Compound	Space group	System	Method	Remark	Result	measured
ordered Ga$_{0.5}$Al$_{0.5}$N	P3m1	neutral vacant Ga site (site 2 of 2), 32-atom cell	PBEsol	doubtful: the moment doesn't fit the electron count, so bands are partly filled on this k-mesh	M$_{tot}$ per cell 2.575 μ_B; largest atomic spin magnetic moment 0.624 μ_B	-
(11$\bar{2}$0) PbSiGe$_2$ surface	R3m	4.2 Å film	PBE	-	electron affinity χ 4.1 eV	-
RuIr	R-3m	(11-20) surface, 8.1 Å film	revPBE	doubtful: it includes the strain energy of another functional's geometry	specific surface energy 2.8 J m-2	-
alpha-quartz GeO2	P3121	(0001) surface, 9.5 Å film	HSE06	-	valence band maximum below the vacuum level 9.5 eV	-
(0 0 1) ordered Hf$_{0.5}$Ti$_{0.5}$O$_2$ surface	C2/m	7.2 Å film	r²SCAN	-	electron affinity χ 3.1 eV	-
(0 1 0) ordered Ga$_{0.2}$Al$_{0.8}$As surface	Cm	4.0 Å film	HSE06@PBE	-	valence band maximum below the vacuum level 6.0 eV	-
PbBi	P4/mmm	-	PBEsol	-	calculated bandgap 0.0 eV	-
Ge$_2$Sc$_3$BiSe$_4$Te$_4$	Pmm2	-	MACE-MPA-0 (machine-learned potential)	-	E$_{form}$ -0.8 eV atom⁻¹	-
La4O2Se3S	Pmc21	-	SevenNet-l3i5 (machine-learned potential)	-	volume per atom 25 A^3/atom	-
ordered Sb$_2$S$_{1.5}$Se$_{1.5}$	Pm	isolated sheet, 2 layers	LDA	-	cleaving energy 0.3 J m-2	-
ordered Sc$_{0.8}$Al$_{0.2}$N	R$\bar{3}$m	neutral Al-on-Sc antisite (site 1 of 2), 40-atom cell, from the pure elements	SevenNet-l3i5 (machine-learned potential)	-	formation enthalpy 2.1 eV	-
IrSn	P$\bar{3}$m1	neutral vacant Ir site, 36-atom cell, Ir-rich	PET-OMAD-S (machine-learned potential)	-	formation enthalpy 0.5 eV	-
(10$\bar{1}$0) TaNb$_2$C$_3$ surface	P$\bar{3}$m1	10.9 Å film	PBEsol	-	mean nearest-neighbour (NN) spacing 2.116 angstrom; vertical distance between the film's topmost and bottommost nuclei 9.677 angstrom; shortest interatomic distance d$_{min}$ 2.029 angstrom	-
anatase IrO2	I41/amd	-	PBEsol	-	near-Fermi-level density of states (DOS, window half-width ≈ 0.2 eV) 0.593 states/eV per atom	-
(11$\bar{2}$0) CoPd surface	P$\bar{6}$m2	8.0 Å film	PBEsol	-	mean nearest-neighbour (NN) spacing 2.420 angstrom; vertical distance between the film's topmost and bottommost nuclei 6.840 angstrom; shortest interatomic distance d$_{min}$ 2.307 angstrom	-
Ti$_4$Pt$_4$Ge$_3$Si	Amm2	neutral vacant Ti site (site 1 of 3), 24-atom cell	PBEsol	-	mean outward relaxation of the nearest neighbours around the defect -0.017 angstrom; maximum host-atom displacement 0.050 angstrom	-
ordered Sb$_2$Se$_{1.5}$Te$_{1.5}$	P2/m	isolated sheet, 1 layer	r2SCAN+rVV10	-	electron affinity χ 4.7 eV	-
La$_3$Y$_3$TaNbO$_{14}$	P1	-	PBEsol	-	volume per atom 14 A^3/atom	-
SnHfO$_3$	R$\bar{3}$	isolated sheet, 2 layers	PBE	-	valence band maximum below the vacuum level 5.0 eV	-
Ga$_4$Al$_3$Sb$_7$	Cm	Te atom occupying a Sb lattice site (site 1 of 7), 1 in 21	MACE-MPA-0 (machine-learned potential)	-	substitution energy -0.2 eV	-
alpha-Ti	P63/mmc	neutral Ti vacancy, 36-atom cell	PBE	-	near-Fermi-level density of states (DOS, window half-width ≈ 0.4 eV) 1.293 states/eV per atom	-
ZrTiSnSe$_6$	Cm	isolated sheet, 1 layer	PBE+D3(BJ)	-	electron affinity χ 5.4 eV	-
Hf3ZrAl12	Amm2	-	SevenNet-0 (machine-learned potential)	-	polycrystalline transverse sound velocity 2.245 km s⁻¹; Debye temperature (elastic) 291.6 K	-
Na8Tl2Cl3F5Br2	Pm	-	PBEsol	-	volume per atom 20 A^3/atom	-
PbSnO$_2$	P4mm	isolated sheet, 4 layers	LDA	-	cleaving energy 0.8 J m-2	-
LaAu	Cmcm	(010) surface, 11.4 Å film	PBEsol	-	specific surface energy 0.8 J m-2	-
(0 0 1) fcc silver surface	-	10.4 Å film	PBE	-	electron work function 4.3 eV	work function = 4.64 eV (fcc, single crystal, (001) face)
Li2TiF6	P42/mnm	neutral F vacancy (site 2 of 2), 36-atom cell	RPBE	-	M$_{tot}$ per cell 1 μ_B; largest atomic spin magnetic moment 0.418 μ_B	-
CaZnF4	I41/a	-	PET-MAD-S 1.6 (machine-learned potential)	-	E$_{form}$ -3.4 eV atom⁻¹	-
La$_3$YN$_4$	Pm$\bar{3}$m	-	B3LYP	doubtful: it includes the strain energy of another functional's geometry	LaN–YN mixing energy (Fm$\bar{3}$m endmembers as reference) 65.01 meV atom⁻¹	-
WReS$_3$Te	P2$_1$/m	-	PBEsol	-	near-Fermi-level density of states (DOS, window half-width ≈ 0.4 eV) 0.377 states/eV per atom	-
Ni4GeSi	Pmn21	-	PET-MAD-S 1.6 (machine-learned potential)	-	volume per atom 11 A^3/atom	-